Calculated properties

With r²SCAN, we obtain for TiSn2O6 (P-31c) (remark: doubtful: a label or description may not fit the structure that was computed) an energy relative to the P-31m ordering with 67% unlike pairs of -54.50 meV atom⁻¹.